CdSiBi<sub>2</sub> (#122); HSE06 hybrid DFT; V/N 33.5 A^3/atom
Cu<sub>2</sub>HgSiSeTe<sub>3</sub> (#8), -1.2% uniaxial strain along [100]; PET-OMAD-S (machine-learned potential); V/N 26.0 A^3/atom
Ta<sub>3</sub>NbW<sub>2</sub>C<sub>3</sub> (#156); r2SCAN+rVV10; V/N 13.4 A^3/atom
BaPtCd<sub>3</sub> (#107); SevenNet-l3i5 (machine-learned potential); V/N 26.8 A^3/atom
Pt<sub>2</sub>NiPdSi<sub>2</sub> (#115); DFT (PBEsol); V/N 13.4 A^3/atom
Ag<sub>3</sub>SO<sub>4</sub>F (#215), -3% uniaxial strain along [110]; DFT-LDA; V/N 13.0 A^3/atom
KNaCu2Se2 (P-3m1); r2SCAN meta-GGA; V/N 21.9 A^3/atom
NaAgTe (#194); HSE06 hybrid DFT; V/N 26.8 A^3/atom